First-principles data

Q: What does HSE06@PBE give for a sheet of Hf2ZrS6 (R-3) (2 monolayers)?
A: The theoretical smallest direct gap is 2.594 eV.

Q: What does DFT-PBE give for niobium indium carbide MAX phase?
A: The electronic density of states near the Fermi level (within about 0.4 eV) is 0.455 states/eV per atom.

Task: estimate the DFT-PBE result for the (010) surface of Sb4SeTe5 (Cm) (8.5 Å film).
Answer: valence band maximum below the vacuum level 4.95 eV

Task: estimate the DFT-PBEsol result for TaNbC2 (R-3m).
Answer: electronic density of states near the Fermi level (within about 0.4 eV) 0.340 states/eV per atom

Q: What does DFT-PBE give for In3Sn (I4/mmm)?
A: The ΔHf is 0.01 eV atom⁻¹.

Task: estimate the DFT-r2SCAN result for the wurtzite aluminum nitride (10-10) surface (P63mc) (t_film = 16.2 Å).
Answer: theoretical band gap 3.26 eV
As measured, bulk AlN (wurtzite, P63mc) has a band gap of 6.2 eV (300 K, direct).

Q: What does DFT-PBEsol give for a neutral Ge vacancy (site 1 of 4) in GeSi2 (Cm) (36-atom cell, Ge-rich) (remark: doubtful: it includes the strain energy of another functional's geometry)?
A: The formation energy is 3.21 eV.

Task: estimate the PET-OMat-S (machine-learned potential) result for the GdScSi2 (010) surface (Amm2) (t_film = 6.3 Å).
Answer: surface energy γ 1.55 J/m^2

Q: What does DFT (LDA) give for a neutral Mo-on-Se antisite (site 2 of 3) in NbMoSe3Te (P3m1) (under +0.8% of biaxial strain in the (0001) plane (on the ordered crystal's own axes), 24-atom cell)?
A: The electronic density of states near the Fermi level (within about 0.4 eV) is 0.306 states/eV per atom.

Task: estimate the DFT-PBEsol result for the (110) surface of AlScGaN3 (I4mm) (8.6 Å film).
Answer: valence band maximum below the vacuum level 4.17 eV

Q: What does SevenNet-l3i5 (machine-learned potential) give for MgCdZn2O4 (Amm2)?
A: The GH is 27.46 GPa, the isotropic Young's modulus in the Voigt–Reuss–Hill (VRH) scheme is 75.66 GPa, the Poisson's ratio (Voigt–Reuss–Hill average) is 0.378, the aggregate compressional wave velocity VP is 5.345 km/s, the S-wave velocity of the polycrystalline material is 2.369 km/s and the Debye temperature from elastic constants is 329.8 K.

Q: What does DFT-PBEsol give for the (100) surface of Sc3Al2N5 (C2/m) (8.8 Å film)?
A: The work function Φ is 4.72 eV.

Q: What does DFT (LDA) give for a sheet of As2Se3?
A: The electron affinity χ is 4.58 eV.

Task: estimate the DFT-PBEsol result for the zinc-blende gallium arsenide (110) surface (F-43m) (t_film = 10.0 Å).
Answer: valence band maximum below the vacuum level 4.95 eV
Measurements on it find an ionisation energy of 5.4 eV (single crystal, (110) face, cleaved surface, photoelectric yield spectra).

Task: estimate the DFT-PBEsol result for the LaMnRuSi2 (100) surface (I-4m2) (t_film = 6.1 Å).
Answer: surface energy γ 2.00 J/m^2

Q: What does DFT-PBEsol give for a neutral C vacancy (site 1 of 3) in Zr2W2C3 (R3m) (28-atom cell, from the pure elements)?
A: The formation energy is 1.78 eV.

Task: estimate the DFT-r2SCAN result for a Ge-for-Si substitution (3-fold site) in WRuSi (P31m) (on 1 of 9 sublattice sites).
Answer: a-axis lattice constant 6.186 Å, c-axis lattice parameter 3.807 Å, mean distance between the dopant and its 3 nearest neighbours 2.392 Å and relative change in mean atomic volume 0.595 %

Task: estimate the DFT-r2SCAN result for Cu2Ga2SeS3 (I4/mmm).
Answer: cell volume per atom 16.5 Å³/atom

Q: What does DFT-PBE give for the (11-20) surface of NbSiC2 (R3m) (6.4 Å film)?
A: The valence band maximum below the vacuum level is 4.10 eV.

Q: What does DFT-PBEsol give for the ZrTiN (100) surface (Pmn21) (t_film = 4.7 Å) (remark: doubtful: it includes the strain energy of another functional's geometry)?
A: The surface energy γ is 2.52 J/m^2.

Q: What does DFT (LDA) give for a sheet of GeSb2S4 (remark: doubtful)?
A: The valence band maximum below the vacuum level is 6.14 eV.

Task: estimate the DFT-PBE result for the (11-20) surface of ferroelectric LiTaO3 (R3c) (5.1 Å film).
Answer: theoretical smallest direct gap 3.816 eV
As measured, bulk LiTaO3 (R3c) has a smallest direct gap of 4.9 eV (298 K).

Task: estimate the SevenNet-0 (machine-learned potential) result for Ti2Si3C5 (P3m1).
Answer: single-crystal elastic constant C44 23.43 GPa

Task: estimate the DFT-r2SCAN result for Sn3Si5 (Cmm2).
Answer: a-axis lattice constant 8.216 Å, cell length b 8.296 Å and c-axis lattice parameter 5.894 Å

Q: What does SevenNet-0+D3(BJ) (machine-learned potential) give for zirconium titanate (P2/c)?
A: The ΔHf is -3.21 eV atom⁻¹.
Experimentally, ZrTiO4 (Pbcn) has a formation enthalpy of -3.4964 eV/atom (298 K).

Q: What does vdW-DF-cx give for BaSrH3NSe6 (P-62c) (remark: doubtful: it includes the strain energy of another functional's geometry)?
A: The energy of mixing ΔE_mix (reference states: Ba2H3NSe6 and Sr2H3NSe6, both in space group P-62m) is 5.239 meV/atom.

Task: estimate the DFT-PBE result for the Nb4PBr (110) surface (P4mm) (t_film = 9.5 Å).
Answer: work function Φ 4.19 eV

Task: estimate the MACE-MPA-0 (machine-learned potential) result for Nb5VN6 (P-6).
Answer: single-crystal elastic constant C44 69.37 GPa, maximum zone-centre vibrational frequency of the computational cell 593.2 cm-1, Poisson's ratio (Voigt–Reuss–Hill average) 0.358, aggregate compressional wave velocity VP 7.139 km/s, S-wave velocity of the polycrystalline material 3.356 km/s and Debye temperature from elastic constants 502.3 K

Task: estimate the DFT (LDA) result for a sheet of TiOBr (Pmmn) (1 layer).
Answer: cleaving energy 0.17 J/m^2

Q: What does DFT-PBEsol give for an As-for-C substitution (next to 2 Si and 2 Sn) in SnSi3C4 (Amm2) (on 1 of 16 sublattice sites)?
A: The theoretical electronic gap between occupied and empty levels is 0.000 eV.

Task: estimate the DFT (LDA) result for a Co-for-Pt substitution (site 2 of 3) in Pt3PdSi4 (Pm) (+1.5% biaxial strain in the (010) plane (indexed on the ordered cell), 16.7% Co doping).
Answer: electronic density of states near the Fermi level (within about 0.4 eV) 0.260 states/eV per atom

Q: What does r2SCAN+D3(BJ) give for a neutral vacant Nb site (site 1 of 3) in TaNb3S4Se4 (P3m1) (simulation box of 36 atoms) (remark: doubtful)?
A: The electronic density of states near the Fermi level (within about 0.4 eV) is 0.551 states/eV per atom.